| formula | symmetry | case | method | result |
|---|---|---|---|---|
| F4Li2Zn | Fd-3m | - | r²SCAN | mass density 3.65 g/cc; energy relative to competing phases 24 meV per atom; cohesive energy Ec 4.06 eV atom⁻¹ |
| BiLaO3 | C2/m | - | r²SCAN+U | mass density 7.23 g/cc; energy relative to competing phases 45 meV per atom |
| NiAl3Si2O10 | Pnn2 | - | r²SCAN | mass density 3.42 g/cc; energy relative to competing phases 13 meV per atom; cohesive energy Ec 6.17 eV atom⁻¹ |
| Hf12O23 | Cm | treated as non-magnetic | r²SCAN | mass density 8.30 g/cc; cohesive energy Ec 7.73 eV atom⁻¹ |